compound  symmetry  case  method  result
Sc<sub>2</sub>Mg<sub>2</sub>O  No. 227  -  PBEsol with the coupling to phonons  Sommerfeld constant γ 7.05 mJ/(mol K²)
orthorhombic MgGeN2  Pna21  temperature: 300  Boltzmann equation in the hybrid HSE06  HSE06-BTE ⟨κ<sub>l</sub>⟩ at room temperature 67.47 W m-1 K-1; smallest eigenvalue of the HSE06 κ<sub>l</sub> tensor at room temperature 65.1 W m-1 K-1; HSE06 Boltzmann-transport lattice thermal conductivity anisotropy (highest/lowest direction) at room temperature 1.09; mean ratio of phonon linewidth to phonon frequency at room temperature from the Boltzmann equation with HSE06 force constants 0.41 %; relative coherence contribution to the lattice thermal conductivity at room temperature (BTE, HSE06) 0.36 %
Ba<sub>6</sub>HfO<sub>8</sub>  No. 225  -  DFT-r2SCAN  net spin moment 0.00 μ_B/atom
LiMg<sub>3</sub>HgAuAl<sub>2</sub>O<sub>8</sub>  No. 10  -  DFT-HSE06  theoretical minimum direct band gap 1.73 eV; theoretical band gap including spin-orbit coupling 1.49 eV